Crystal, Space group, Case, Functional, Result
NbNiSn, F-43m, at 1.5 GPa, PBEsol, DOS near E_F (about ±0.2 eV) 1.225 states/eV per atom; average v_F 2.315 10⁵ m/s
Mo3N4V, P-6m2, +1.2% shear strain between [0001] and [1-100], PBEsol, DOS near E_F (about ±0.2 eV) 0.364 states/eV per atom; energy relative to the unstrained structure 1.076 meV per atom; shear stress component 3.062 GPa
Ta2Fe2Ir3Rh, Fmmm, -, HSE06, DOS near E_F (about ±0.2 eV) 0.210 states/eV per atom; spin polarization P close to the Fermi level -51.60 %; highest spin magnetic moment among all atomic sites 3.227 μ_B
vanadium diantimonide, I4/mcm, on the lattice of FeSb2, MS-B86bl, DOS near E_F (about ±0.2 eV) 0.699 states/eV per atom
AgAl5, P2/m, -, HSE06, DOS near E_F (about ±0.2 eV) 0.307 states/eV per atom
Cu5Pd, Cmmm, -, WC, DOS near E_F (about ±0.2 eV) 0.318 states/eV per atom
gamma-N3Nb4, I4/mmm, -, MS2, DOS near E_F (about ±0.2 eV) 0.391 states/eV per atom
CSi5, P3m1, -, HSE06, DOS near E_F (about ±0.2 eV) 0.017 states/eV per atom
tantalum phosphide, Cmcm, -, OFR2, DOS near E_F (about ±0.2 eV) 0.413 states/eV per atom; average v_F 5.326 10⁵ m/s
GaNi2Pd, P4/mmm, -, TM, DOS near E_F (about ±0.2 eV) 0.709 states/eV per atom; average v_F 2.922 10⁵ m/s; spin polarization P close to the Fermi level -59.05 %; highest spin magnetic moment among all atomic sites 0.404 μ_B
GaNbNi4, C2/m, "+2% biaxial strain in the (010) plane, other dimensions held", r²SCAN-L, DOS near E_F (about ±0.2 eV) 0.742 states/eV per atom
Ge4SiSn3, Pmm2, at 6 GPa, r²SCAN, DOS near E_F (about ±0.2 eV) 0.027 states/eV per atom
mercuric oxide, R3m, on the lattice of CdO, PBEsol, DOS near E_F (about ±0.2 eV) 0.108 states/eV per atom
Al2NiPt, P4/mmm, on the lattice of RuPtAl2, LAK, DOS near E_F (about ±0.2 eV) 0.403 states/eV per atom; average v_F 6.979 10⁵ m/s; highest spin magnetic moment among all atomic sites 0.000 μ_B
NbNi2, Immm, "+3.6% biaxial strain in the (001) plane, other dimensions held", PBEsol, DOS near E_F (about ±0.2 eV) 0.774 states/eV per atom; average v_F 3.632 10⁵ m/s; energy relative to the unstrained structure 45.92 meV per atom; half-trace of the in-plane stress tensor (compression negative) 14.85 GPa
TaSb2, Immm, -, r²SCAN+SOC, DOS near E_F (about ±0.2 eV) 0.764 states/eV per atom